First-principles data

formula, symmetry, system, method, result
MoW4, #69, (100) in-plane biaxial strain of -1%, PBE, distance from tungsten to the furthest atom in its first coordination sphere 2.752 Å; strain along the (100) plane normal 0.870 %
Mo2WAl, #10, (100) in-plane biaxial strain of +0.8%, r2SCAN, distance from tungsten to the furthest atom in its first coordination sphere 2.741 Å; strain along the (100) plane normal -0.577 %
Ti2WHfSi4, #6, (010) in-plane biaxial strain of +2%, r2SCAN, distance from tungsten to the furthest atom in its first coordination sphere 2.754 Å; strain along the (010) plane normal -1.916 %
Mo3WTe8, #44, -, rVV10, distance from tungsten to the furthest atom in its first coordination sphere 2.768 Å
MoWN2, #25, uniaxial [001] strain of -1.2%, PBEsol, distance from tungsten to the furthest atom in its first coordination sphere 2.178 Å; strain averaged over the two transverse directions 0.288 %
MoWSe2Te2, #44, uniaxial [001] strain of +2%, PBE+D3(BJ), distance from tungsten to the furthest atom in its first coordination sphere 2.733 Å; strain averaged over the two transverse directions -0.346 %
Mo2WTa, #10, (001) in-plane biaxial strain of +1%, PBE, distance from tungsten to the furthest atom in its first coordination sphere 2.814 Å; strain along the (001) plane normal -0.899 %
WMo2ReSe8, Pmm2, -1% biaxial strain in the (010) plane, PBE+D3(BJ), distance from tungsten to the furthest atom in its first coordination sphere 2.524 Å; strain along the (010) plane normal 0.490 %